With revPBE, we obtain for a two-dimensional crystal of GST124 (GeSb$_2$Te$_4$) (remark: doubtful) an E$_{vac}$ − E$_{CBM}$ of 4.7 eV.
With GLLB-SC, we obtain for YGa2Al3N6 (P3m1) (+1% biaxial strain in the (11-20) plane) a CBM effective mass of 0.26 m₀.